[rev-vdW-DF2] PdAuIn₂ (space group Fm3̄m, No. 225), (110) slab, 11.7 Å thick film (remark: doubtful): density of electronic states g(E) within roughly 0.2 eV on either side of the Fermi level = 0.338 states/eV per atom
[OFR2] VPt₈ (space group I4/mmm, No. 139), germanium replacing platinum (Ge_Pt) (next to 10 Pt and 2 V), 1 out of 24 (remark: doubtful: it includes the strain energy of another functional's geometry): substitution energy E_sub = -0.24 eV
[PBEsol+D3] HgZnS2, (100) film, about 10 Å thick (on the ordered crystal's own axes), with Se for the outermost S: electron affinity χ = 4.23 eV
[SevenNet-l3i5 (machine-learned potential)] BaLa₃S₄ (space group Cmmm, No. 65): volume per atom = 27.0 Å³/atom
[r²SCAN] Cu3Au-type PdCu₃, lutetium replacing palladium (Lu_Pd), 1 out of 8: a-axis length = 3.702 Å, doped-site bond distance d_avg, averaged over the 12 nearest neighbours = 2.689 Å, relative change in volume per atom = 2.416 %
[HSE12s] K₂W₂O₇ (space group P2₁/c, No. 14): theoretical VBM–CBM gap = 3.87 eV
[HSE06] Cd₂Zn₃S₂Te₃ (space group R3m, No. 160): theoretical minimum direct band gap = 0.949 eV
[vdW-DF3-opt2] V3Mo (space group Cmcm), (001) surface, 6.4 Å film: density of electronic states g(E) within roughly 0.2 eV on either side of the Fermi level = 1.288 states/eV per atom
[r²SCAN] RbTlI₂ (space group R3̄m, No. 166), (101̄0) slab, 7.2 Å thick film: γ_surf = 0.20 J m⁻²
[r²SCAN+SOC] CaMgYZn (space group P4mm, No. 99), (110) slab, 10.1 Å thick film: density of electronic states g(E) within roughly 0.2 eV on either side of the Fermi level = 0.742 states/eV per atom
[GGA-PBEsol] MgHf₄Zn₅ (space group P4/mmm, No. 123): density of electronic states g(E) within roughly 0.2 eV on either side of the Fermi level = 0.450 states/eV per atom, modulus of rigidity (Hill average) = 40.94 GPa, VRH Young's modulus = 108.8 GPa, stiffness matrix element C11 = 131.6 GPa, stiffness matrix element C12 = 88.22 GPa, stiffness matrix element C13 = 96.82 GPa
[mBEEF] Ti5NbC3N3 (space group P3m1): density of electronic states g(E) within roughly 0.4 eV on either side of the Fermi level = 0.332 states/eV per atom
[HSE06] ZrNbRuC (space group P6̄m2, No. 187), (112̄0) slab, 4.7 Å thick film (remark: doubtful: it includes the strain energy of another functional's geometry): γ_surf = 2.40 J m⁻²
[GGA-PBEsol] TaW₂Mo₂Si₁₀ (space group I4/mmm, No. 139), antimony replacing silicon (Sb_Si) (next to 1 Mo, 5 Si and 4 W), doped with 10% antimony: density of electronic states g(E) within roughly 0.4 eV on either side of the Fermi level = 0.260 states/eV per atom
[HSEsol] V15Ru (space group Pm-3m): density of electronic states g(E) within roughly 0.4 eV on either side of the Fermi level = 1.164 states/eV per atom
[GGA-PBEsol] Sr₂AlGaP₄O₁₆ (space group C2/m, No. 12): volume per atom = 12.5 Å³/atom
[HSE06] MgSc3Ir2 (space group P4/mmm), (110) surface, 4.4 Å film (remark: doubtful: it includes the strain energy of another functional's geometry): γ_surf = 1.42 J m⁻²
[r²SCAN+rVV10] AlAsO₄ (space group Cmmm, No. 65), (100) slab, 12.0 Å thick film: theoretical VBM–CBM gap = 0.00 eV
[r²SCAN] Ca₃Ru₄Ge₄ (space group I4̄3m, No. 217), gallium replacing germanium (Ga_Ge), 1 out of 12: density of electronic states g(E) within roughly 0.4 eV on either side of the Fermi level = 0.502 states/eV per atom
[r²SCAN] Al₄Se₄TeS (space group Pmm2, No. 25) (remark: doubtful): electron effective mass = 0.50 m₀
[GGA-PBEsol] ZrTiAg, (100) film, about 9 Å thick: density of electronic states g(E) within roughly 0.2 eV on either side of the Fermi level = 1.212 states/eV per atom
[HSE06] GdAl₂Si₂ (space group P3̄m1, No. 164), neutral aluminum vacancy (V_Al), 30-site supercell, all Δμ = 0 relative to the elemental phases (remark: doubtful: it includes the strain energy of another functional's geometry): E_form = 1.02 eV
[r²SCAN] IrRh₇ (space group Fm3̄m, No. 225), cobalt replacing iridium (Co_Ir), 1 out of 4 (remark: doubtful): total magnetization of the cell = 2.146 μB
[r²SCAN+rVV10] ferroelectric LiNbO3 (space group R3c), Rh substituting for Nb, 1 in 8 (remark: doubtful: it includes the strain energy of another functional's geometry): substitution energy E_sub = 8.98 eV
[HSE06] tetragonal scheelite BiVO4 (space group I41/a), Ge substituting for V, 1 in 4: theoretical max. energy gap near E_F = 2.929 eV, theoretical E_gap (HOMO-LUMO) = 0.000 eV
[GGA-PBEsol] Ti₅MoZn₄ (space group P4/mmm, No. 123), (110) slab, 6.7 Å thick film: theoretical VBM–CBM gap = 0.00 eV
[HSE06] Mg₃La₃Pd₂In (space group P6̄2m, No. 189), (101̄0) slab, 19.6 Å thick film: density of electronic states g(E) within roughly 0.2 eV on either side of the Fermi level = 0.617 states/eV per atom
[PET-OMAD-S (machine-learned potential)] YAuSi (space group P31m), neutral Y vacancy, 27-atom cell, from the pure elements: E_form = 3.57 eV
[r²SCAN+D3(BJ)] Bi₂WO₆ (space group P4₂/mnm, No. 136): theoretical max. energy gap near E_F = 1.736 eV, theoretical E_gap (HOMO-LUMO) = 1.736 eV
[HSE06] TaW₄S₉Te (space group R3m, No. 160), neutral tellurium on the tungsten site (Te_W) (site 1 of 4), 45-site supercell, all Δμ = 0 relative to the elemental phases (remark: doubtful: it includes the strain energy of another functional's geometry): E_form = 6.24 eV
[GGA-PBEsol] BaZn, thin film exposing the (110) face, ≈11 Å thick, Ba → Zr substitution at the outermost Ba sites: mean nearest-neighbour (NN) spacing = 2.992 Å, thickness between the outermost atoms = 7.719 Å, nearest-neighbour separation between a substitutional atom and the host film = 2.700 Å
[HSE06] Mg₄Ir₂GeSi (space group P6̄m2, No. 187), (112̄0) slab, 10.5 Å thick film (remark: doubtful: it includes the strain energy of another functional's geometry): γ_surf = 1.42 J m⁻²